At the PBEsol+U level, Na4ZnSb2 in R-3m shows a calculated energy band gap of 0.65 eV.

At the PBEsol+SOC level, ZrWCoSi2 in I-4m2 ((001) in-plane biaxial strain of +3%) shows a calculated energy band gap of 0.00 eV.